Computed values

We ran MACE-MPA-0 (machine-learned potential) on rhombohedral GeSi$_{12}$C in R3m ((0001) in-plane biaxial strain of +0.5%) and found that its V/N is 19 Å3/atom.